Computed values

Crystal	Space group	System	Method	Result
Y3Ni3Sn	Cmcm	-	HSE06 hybrid DFT	density of states within about 0.4 eV of the Fermi level 0.521 states/eV per atom
PbCdS2	P3m1	at 0.5 GPa	PET-MAD-S 1.6 (machine-learned potential)	volume 29.5 Å³/atom
VCd3	Pm-3m	-	r2SCAN meta-GGA	elastic constant C12 63.82 GPa; elastic constant C44 40.52 GPa; largest spin moment on one atom 2.708 μB; Poisson's ratio (Hill average) 0.342; longitudinal speed of sound in a polycrystal 3.611 km/s; transverse speed of sound in a polycrystal 1.770 km/s
InSe2	P-3m1	-	MACE-MPA-0 (machine-learned potential)	volume 25.8 Å³/atom